{"compound": "ordered AlSe₀.₅S₀.₅", "space_group": "R3m", "method": "vdW-DF-cx", "calculated band gap [eV]": 1.29}
{"compound": "Na2ZrWCl6", "space_group": "P-3m1", "method": "HSE06@PBE", "calculated band gap [eV]": 0.80}
{"compound": "chalcopyrite AgGaTe₂", "method": "DFT-PBE", "calculated band gap [eV]": 0.16, "measured": "band gap = 1.32 eV (chalcopyrite, 298 K, direct)"}
{"compound": "Ba₃GeSe₄", "space_group": "P4/mmm", "method": "DFT (LDA)", "calculated band gap [eV]": 1.11}